When Ti(CH3)2Cp2 adsorbed on Si-terminated C54-TiSi2(111) precovered with 5.5 I per nm² (lateral cell area: 1.82 nm²) is calculated with rev-vdW-DF2 (remark: the surface itself rearranges), the longest Ti-C bond length in the adsorbate is 2.44 Å and the max. C-C bond length (adsorbate) is 1.43 Å.